Calculations on aktashite (Cu6Hg3As4S12) ([0001] axis strained by +3%, remaining dimensions unchanged) with PBEsol yield a strain energy E_s of 5.724 meV atom⁻¹ and a uniaxial stress σ (positive in tension) of 3.028 GPa.

With PBE, we obtain for GeSiO4 (space group I-4, no. 82) (-0.75% isotropic strain within the (110) plane) a strain energy E_s of 0.515 meV atom⁻¹ and an average in-plane stress (σ_xx + σ_yy)/2 (tensile > 0) of -0.534 GPa.

With PBE, we obtain for paraelectric LiNbO3 (-1% isotropic strain within the (11-20) plane) a strain energy E_s of 2.385 meV atom⁻¹ and an average in-plane stress (σ_xx + σ_yy)/2 (tensile > 0) of -3.259 GPa.

Calculations on HfSnO4 (space group Cmmm) (+1% uniaxial strain along [100]) with PET-MAD-S 1.6 (machine-learned potential) yield a strain energy E_s of 1.286 meV atom⁻¹ and a uniaxial stress σ (positive in tension) of 3.364 GPa.